First-principles data

1. hydroxylated monoclinic HfO2(001), with 7.6 bridging OH per nm², band of the bend of OH bonded to two Hf (the 2nd highest in wavenumber of 5 such; 4 modes per cell) at the reacting site before the step O-H* + HfCl4 → O-HfCl3* + HCl, 1.1 nm² cell: DFT (PBEsol) (remark: such values missed their lab check in r2SCAN+rVV10) harmonic wavenumber (intensity-weighted mean) 661 cm-1
2. single H at an O vacancy in amorphous In-Ga-Sn-Zn-O with atomic ratio In:Ga:Sn:Zn = 2:1:1:2, charge -1, H coordinated to Ga at 1.65 Å, nearest-neighbour O of H at 2.48 Å: r2SCAN meta-GGA (remark: a learned potential made the glass; this method's wavenumbers just missed their lab check) highest harmonic wavenumber of H 1566 cm-1, Bader charge of H -0.48 e